Compound, Space group, Theory, Remark, Calculated whole band gap of the insulating spin [eV]
RbRu2O8, R-3m, r²SCAN, -, 2.88
Mg3Mn4S8, #12, r²SCAN, -, 1.03
Eu2FeSbO6, #12, r²SCAN+U, -, 2.93
BiCoOsO6, P312, r²SCAN+U, -, 0.66
CaFeO3, R-3c, r²SCAN+U, -, 1.59
CsAg2HgF8, #2, r²SCAN, -, 1.88
CsAg2CeF8, #97, r²SCAN, -, 1.50
Na4NiCr3Se8, R-3m, r²SCAN, -, 0.70
Ho2Fe2O7, #227, r²SCAN+U, 4f levels left out, 2.25
Ba2LaHfO6, C2/m, r²SCAN, -, 5.15
CsNaMnS3, #63, r²SCAN+rVV10, -, 1.36
BaRh(PO4)2, #12, r²SCAN, -, 2.23
CaPd2F11, #140, r²SCAN, -, 1.81
Ba4RhRe2O12, R3m, r²SCAN, -, 1.68
AgNiF4, #65, r²SCAN+U, -, 3.85
Th3Co3Sb4, #220, r²SCAN, -, 0.94
Ca2UPuN4, #10, r²SCAN, -, 1.92
CuC5O2N2H3Br, #26, r²SCAN+rVV10, -, 1.97
BaSc(AsO4)2, #12, r²SCAN, -, 5.15
Mg3CrHf2N6, #12, r²SCAN, -, 1.42
Cs3Pu3SbS8, #166, r²SCAN+rVV10, -, 2.22
NiZr6Br15, #229, r²SCAN+rVV10, -, 1.05
Ca3Ag5F12, #189, r²SCAN, -, 2.58
Np2ClF6, #71, r²SCAN+U, -, 4.64